Computed values

Crystal, Space group, System, Method, Result
Cu2InGaSe4, I-4, -, DFT (r2SCAN), density 5.617 g/cm³; mean distance to the nearest neighbour 2.442 Å; lattice constant a 5.704 Å; lattice constant c 11.41 Å; mean distance from Ga to its 4 nearest neighbours 2.441 Å; mean distance from In to its 4 nearest neighbours 2.609 Å
AgSnSb, No. 216, uniaxial strain ∥ [001]: +2.25%, DFT (r2SCAN), density 7.282 g/cm³; mean distance to the nearest neighbour 2.955 Å; shortest distance from Sb to its first shell of neighbours 2.955 Å; longest distance from Sb to its first shell of neighbours 2.955 Å; mean transverse strain -0.782 %